Simulation summary

According to scalar-relativistic PBE0, a neutral Cl atom interacting with a neutral Lu atom in vacuum (lowest electronic state found, relative to the separated-atom limit) (remark: not checked against measurements) has a two-body interaction energy at 1.3 Å separation of 35.18 eV, a two-body interaction energy at 1.4 Å separation of 21.97 eV, a two-body interaction energy at 1.5 Å separation of 12.90 eV, a two-body interaction energy at 1.6 Å separation of 6.595 eV, a two-body interaction energy at 1.8 Å separation of -0.815 eV and a two-body interaction energy at 2 Å separation of -4.154 eV.